DFT results

Task: estimate the r2SCAN result for LiRb₂Sb₂Sc (P4̄m2).
Answer: density 3.80 g/cc, energy relative to the most stable decomposition products -47 meV per atom and energy of cohesion 2.88 eV/atom

Q: What does r2SCAN+rVV10 give for BaS2 (C2/c)?
A: The magnetic moment is 0.00 μ_B/atom.

Task: estimate the an optimally tuned hybrid with spin-orbit coupling result for Rb₂Se₃Ti (Cmcm).
Answer: calculated band gap Eg 2.32 eV

Q: What does r2SCAN give for ordered GeSe₀.₅S₀.₅ (R3m)?
A: The r2SCAN high-frequency relative permittivity is 21.87.

Q: What does rev-vdW-DF2 give for orthorhombic CuGeO3 (Pmma)?
A: The maximum magnetic moment on an individual atom is 0.55 μB, the μ0M is 0.00 T and the energy by which FM order is favored over the best competing order is -65 meV per magnetic atom.

Task: estimate the PBE result for GaPt₂Sc (Fm3̄m).
Answer: density 12.71 g/cc, energy of cohesion 5.40 eV/atom and DOS(EF) 0.45 per eV per atom

Task: estimate the r2SCAN result for EuGa₂Ir₂ (I4/mmm).
Answer: K0 116 GPa

Task: estimate the r2SCAN result for Mn3FeCo2As3 (Amm2).
Answer: average volume per atom 13.2 Å³ per atom

Task: estimate the HSE06 result for LuBiCl3F3 (P-6).
Answer: calculated band gap Eg 4.67 eV

Q: What does PBE give for Li5AlSe4 (P21/m)?
A: The formation enthalpy is -1.19 eV/atom.

Task: estimate the r2SCAN+rVV10 result for AuCClO (Cmcm).
Answer: density 5.32 g/cc, energy relative to the most stable decomposition products 147 meV per atom and energy of cohesion 4.45 eV/atom

Q: What does r2SCAN+rVV10 give for Rb2V2O3S2 (C2/m)?
A: The density is 3.72 g/cc, the energy relative to the most stable decomposition products is 110 meV per atom, the energy of cohesion is 4.90 eV/atom and the DOS(EF) is 0.35 per eV per atom.